First-principles data

Q: What does r2SCAN give for Sn on Ga's site with added H near the interface of amorphous Al2O3 on amorphous InGaZnO4 (0.6 Å into the amorphous InGaZnO4 from interface 1) (remark: one site in one model; not checked against measurements)?
A: The binding energy Eb referenced to an isolated H atom, positive for a bound state, for the Fermi level at the valence band maximum of amorphous InGaZnO4 is 4.70 eV, the dissociation energy for release of a free H atom, EF at midgap of a-InGaZnO4 is 3.94 eV and the energy released on binding a free H atom, with the Fermi level at the conduction-band minimum of amorphous InGaZnO4 is 3.19 eV.

Task: estimate the detailed balance with unit sticking on rev-vdW-DF2 result for CH3 on the Al-terminated (110) surface of Al3Ta (remark: this method missed its lab check on binding energies).
Answer: log10 of the desorption rate constant in s⁻¹ at 200 °C -6.2, log10 of the desorption rate constant in s⁻¹ at 300 °C -2.5 and log10 of the desorption rate constant in s⁻¹ at 400 °C 0.1

Q: What does optB88-vdW//rev-vdW-DF2 give for the Al(N(CH3)2)F fragment adsorbed on the (110) surface of RhAl terminated by both aluminum and rhodium (remark: the same calculation in rev-vdW-DF2 missed its lab check)?
A: The formation energy w.r.t. Al(s) + CH4(g) + NH3(g) + HF(g) + H2(g) is -2.21 eV.

Q: What does r2SCAN+rVV10 + transition-state theory with a kT/h prefactor give for a C dangling bond back-bonded to three Si atoms near the interface of SiO2 on the polar faces of 4H-SiC (model 3) (0.8 Å into the 4H-SiC from interface 2, the C face, (000-1), of 4H-SiC against SiO2, total charge 0, reaction: C• + H2 → C-H + H) (remark: one path at one site in one model; the same calculation in HSE06 missed its lab check)?
A: The order of magnitude, log10(k/s⁻¹), of the forward rate with zero-point vibrational energy correction at 125 °C is 6.6, the order of magnitude, log10(k/s⁻¹), of the forward rate with zero-point vibrational energy correction at 400 °C is 9.4, the zero-point-corrected log10 of the reverse reaction rate in s⁻¹ at 125 °C is 7.6 and the zero-point-corrected log10 of the reverse reaction rate in s⁻¹ at 400 °C is 10.0.

Q: What does r2SCAN give for interstitial O in amorphous In-Zn oxide (In:Zn = 1:3) (at a site where it rests at charge 0 as a peroxide ion, with O bonded to Zn at 1.98 Å, In at 2.18 Å, and O bonded to Zn at 1.94 Å, Zn at 2.08 Å, In at 2.27 Å) (remark: a learned potential made the glass; not checked against measurements, and a related check on crystals missed; the RPA puts such levels lower in energy; one site in one model; includes a lasting rearrangement of the glass)?
A: The (2-/0) transition level below the conduction band is 0.51 eV.

Task: estimate the ωB97M-V/SMD//B3LYP-D4 result for the aqueous etching reaction in which HF acts with ethanoic acid to split the Si–N bond of Si(NH2)3-NH2 (a model cluster for Si3N4) (3 further explicit waters, etchant at 1 mol/L, its parts already together, associative path) (remark: this method missed its lab check).
Answer: Eel(product complex) − Eel(separated reactants) -198.8 kJ mol⁻¹

Task: estimate the r2SCAN+rVV10 result for H2O adsorbed on the clean anatase TiO2(001) surface (coverage 0.78 per nm², reacted: split into OH (on Ti) and H (on O), 1 O-H bond opened) (remark: the real surface's reconstruction is left out).
Answer: change in nonlocal dispersion energy on adsorption -0.07 eV

Task: estimate the LAK on r2SCAN geometries result for heavily silicon-doped ZnO (P63mc, 2.78% of the zinc replaced, 1.2×10²¹ dopant atoms/cm³) (periodic array of neutral dopants, at the undoped r2SCAN lattice, no spin-orbit coupling) (remark: not checked against measurements).
Answer: Fermi-surface band velocity as a fraction of the undoped band's, corrected for folding by the dopant superlattice 0.99, unfolded spectral weight at the Fermi level 96 %, relative Si weight in the band's Fermi-surface states 0.7 % and pre-doping band weight on the replaced atom at EF 1.2 %

Q: What does r2SCAN give for t-phase Hf0.5Zr0.5O2 (P42/nmc) with 6.25% Ga (cation-site basis) and 1.56% compensating O vacancies (O-site basis) (stress-free, one quasi-random Hf15Zr15Ga2O63 cell) (remark: the same calculation in r2SCAN+rVV10 missed its lab check; the tetragonal cell is distorted, and is tetragonal only on average; linear only in small fields)?
A: The mean static relative permittivity at constant strain is 41.8, the minimum principal value of the static relative permittivity tensor at fixed strain is 19.1, the intermediate principal value of the clamped static dielectric tensor is 46.1 and the largest principal static dielectric constant at fixed strain is 60.2.

Task: estimate the PBEsol ΔSCF on r2SCAN+rVV10 geometries result for an O atom (bonded to O, and to Ru of the surface) of intact adsorbed O2 on bare Ru(0001) (coverage 0.99 per nm²) (remark: not checked against measurements; at best metastable, as a reacted form is lower).
Answer: XPS chemical shift of O 1s vs. O bonded to 2 H in H2O(g) (adsorbate-free surface work function added) -4.22 eV

Task: estimate the rev-vdW-DF2//r2SCAN+rVV10 result for an inhibitor layer of N,N-dimethylaniline (bound by PhNMe2 → C8H10N* + ½ H2) on bare TiN(100) (1.78 nm² cell) (remark: r2SCAN+rVV10 missed its lab check on layers' densities and losses; its electronic state is in doubt).
Answer: ΔE_rxn per added molecule, 0 → 0.6 nm⁻² -0.33 eV, ΔE_rxn per added molecule, 0.6 → 1.1 nm⁻² -0.55 eV, ΔE_rxn per added molecule, 1.1 → 1.7 nm⁻² -0.61 eV, ΔE_rxn per added molecule, 1.7 → 2.2 nm⁻² -0.78 eV and ΔE_rxn per added molecule, 2.2 → 2.8 nm⁻² 1.50 eV

Q: What does RPBE + Boltzmann transport with electron-phonon scattering give for L12 Pd3Sn (Pm-3m) (remark: the same calculation in r2SCAN missed its lab check)?
A: The phonon contribution to the electrical resistivity at 295 K is 29.3 μΩ·cm and the EMFP at 295 K (ρλ product / phonon-limited resistivity) is 18.8 nm.